Simulation summary

| Compound | Symmetry | Method | Volume [Å³ per atom] |
|---|---|---|---|
| Ga4Zr3 | Immm | PBEsol | 18 |
| Ni2Pt2Co3Mn3 | P4mm | MACE-MPA-0 (machine-learned potential) | 13 |